| Compound | Space group | Theory | Result |
|---|---|---|---|
| MgAuGe | F-43m | r2SCAN | imaginary part of the interband dielectric function at 3 eV 12; imaginary part of the interband dielectric function at 5 eV 7.4 |
| CaLa2YBi4 | P2/m | r2SCAN+rVV10 | imaginary part of the interband dielectric function at 0.5 eV 15; imaginary part of the interband dielectric function at 0.75 eV 19; imaginary part of the interband dielectric function at 1 eV 16; imaginary part of the interband dielectric function at 1.25 eV 13; imaginary part of the interband dielectric function at 1.5 eV 10; imaginary part of the interband dielectric function at 2 eV 8.2 |
| Ba3La3YTe8 | R-3m | r2SCAN+rVV10 | imaginary part of the interband dielectric function at 3 eV 6.3; imaginary part of the interband dielectric function at 5 eV 8.7 |
| La2Al3Ge | Pmm2 | r2SCAN | imaginary part of the interband dielectric function at 0.5 eV 14; imaginary part of the interband dielectric function at 0.75 eV 7.9; imaginary part of the interband dielectric function at 1 eV 16; imaginary part of the interband dielectric function at 1.25 eV 31; imaginary part of the interband dielectric function at 1.5 eV 32; imaginary part of the interband dielectric function at 2 eV 16 |
| Rh2Zn5Ga | Pbam | r2SCAN | imaginary part of the interband dielectric function at 0.5 eV 108; imaginary part of the interband dielectric function at 0.75 eV 46; imaginary part of the interband dielectric function at 1 eV 34; imaginary part of the interband dielectric function at 1.25 eV 19; imaginary part of the interband dielectric function at 1.5 eV 11; imaginary part of the interband dielectric function at 2 eV 7.8 |
| Sr3Mg2Ga9 | Immm | r2SCAN | imaginary part of the interband dielectric function at 0.5 eV 62; imaginary part of the interband dielectric function at 0.75 eV 35; imaginary part of the interband dielectric function at 1 eV 26; imaginary part of the interband dielectric function at 1.25 eV 24; imaginary part of the interband dielectric function at 1.5 eV 23; imaginary part of the interband dielectric function at 2 eV 31 |
| ordered LaSe0.25S0.75 | Pm-3m | r2SCAN+rVV10 | imaginary part of the interband dielectric function at 0.5 eV 8.2; imaginary part of the interband dielectric function at 0.75 eV 4.8; imaginary part of the interband dielectric function at 1 eV 2.9; imaginary part of the interband dielectric function at 1.25 eV 2.0; imaginary part of the interband dielectric function at 1.5 eV 1.8; imaginary part of the interband dielectric function at 2 eV 1.6 |
| Sc2Cr2C3 | C2/m | r2SCAN | imaginary part of the interband dielectric function at 3 eV 11; imaginary part of the interband dielectric function at 5 eV 10 |
| YPd6Au2 | P42/mnm | r2SCAN | imaginary part of the interband dielectric function at 3 eV 14; imaginary part of the interband dielectric function at 5 eV 6.1 |
| SrYIn6 | P4/mmm | r2SCAN | imaginary part of the interband dielectric function at 3 eV 7.6; imaginary part of the interband dielectric function at 5 eV 5.2 |
| LiV6O13 | C2/m | r2SCAN+U | imaginary part of the interband dielectric function at 3 eV 1.6; imaginary part of the interband dielectric function at 5 eV 6.4 |
| Co2RuGa3 | P4/mmm | r2SCAN | imaginary part of the interband dielectric function at 0.5 eV 52; imaginary part of the interband dielectric function at 0.75 eV 38; imaginary part of the interband dielectric function at 1 eV 30; imaginary part of the interband dielectric function at 1.25 eV 24; imaginary part of the interband dielectric function at 1.5 eV 21; imaginary part of the interband dielectric function at 2 eV 17 |
| Sr2Au3Ga4Ge | P-4m2 | r2SCAN | imaginary part of the interband dielectric function at 3 eV 9.8; imaginary part of the interband dielectric function at 5 eV 5.4 |
| Nb5B2Sb | I4/mcm | r2SCAN | imaginary part of the interband dielectric function at 3 eV 16; imaginary part of the interband dielectric function at 5 eV 13 |
| ScMo13P9 | P-6m2 | r2SCAN | imaginary part of the interband dielectric function at 3 eV 17; imaginary part of the interband dielectric function at 5 eV 12 |
| CaAg2InS4 | I-42m | r2SCAN | imaginary part of the interband dielectric function at 3 eV 4.9; imaginary part of the interband dielectric function at 5 eV 8.2 |